First-principles data

Formula	Symmetry	Case	Functional	Result	lab value
rhombohedral ordered Ga0.8Al0.2Sb	R3m, No. 160	-	GGA-PBEsol	calculated smallest direct gap 0.155 eV	Ga0.8Al0.2Sb (alloy, F-43m): band gap 0.94 eV (300 K, cast ingot, p-type 8.6e17 to 2.8e18 cm-3, optical)
triclinic CaGe2O5	P-1, No. 2	Va_O^{×} defect (site 5 of 5), simulation box of 32 atoms	LDA	calculated widest gap near the Fermi level 2.057 eV; calculated gap between filled and empty levels 2.057 eV	-